Task: estimate the r²SCAN result for BaH2SI2 [Pnma].
Answer: crystallographic density D_x 4.02 g/cm³, energy above the convex hull of competing phases -9 meV per atom and cohesive energy E_c 3.17 eV atom⁻¹